Q: What does r2SCAN meta-GGA give for Y3Ir2Ge2 (space group Pbcm)?
A: The density of states at the Fermi energy is 0.49 per eV per atom.

Q: What does r2SCAN meta-GGA give for MgRh₂Zn₆ (space group C2/m, no. 12)?
A: The density of states at the Fermi energy is 0.31 per eV per atom.